DFT results

* ZrV5CN5 (P3m1), -1% biaxial strain in the (0001) plane: PET-OMat-S (machine-learned potential) energy relative to the unstrained cell 3.571 meV/atom, mean in-plane stress, positive in tension -6.229 GPa
* ordered Ti0.5Zr0.5S2 (P-3m1, No. 164), +1.2% biaxial strain in the (0001) plane: PBE+D3(BJ) energy relative to the unstrained cell 2.327 meV/atom, mean in-plane stress, positive in tension 1.908 GPa
* tetragonal AgGaS2, -1% biaxial strain in the (001) plane: LDA energy relative to the unstrained cell 1.023 meV/atom, mean in-plane stress, positive in tension -0.748 GPa
* Mg2ZnO3 (P-6m2, No. 187), +1% biaxial strain in the (0001) plane: rigid-ion Morse (force field) energy relative to the unstrained cell 1.800 meV/atom, mean in-plane stress, positive in tension 2.522 GPa
* InGaAl4N6 (Cm, No. 8), -0.75% uniaxial strain along [010]: SevenNet-l3i5 (machine-learned potential) energy relative to the unstrained cell 0.528 meV/atom, uniaxial stress, positive in tension -1.946 GPa
* CoNiF4 (Cmmm), +3.6% biaxial strain in the (001) plane, other dimensions held: PBE (remark: doubtful) energy relative to the unstrained cell 18.20 meV/atom
* SbPO5 (C2/c, No. 15), +3.6% shear strain between [010] and [100]: PET-OMAD-S (machine-learned potential) energy relative to the unstrained cell 2.431 meV/atom, shear stress 1.710 GPa
* 2H-CuInO2, -0.8% biaxial strain in the (11-20) plane: PET-MAD-S 1.6+D3(BJ) (machine-learned potential) energy relative to the unstrained cell 1.459 meV/atom, mean in-plane stress, positive in tension -2.192 GPa